Computed values

crystal  case  theory  remark  energy difference between final and initial states, E_f − Ei [eV]
a regular Si-O bond near the interface of nitrided SiO2 on Si(001)  0.9 Å into the amorphous SiO2 from interface 1, total charge 0, reaction: among the atoms of Si-O + H2O, a step that breaks O-H and forms Si-O and O-H  HISS  one path at one site in one model; the reactants have a lower arrangement; not checked against measurements  1.67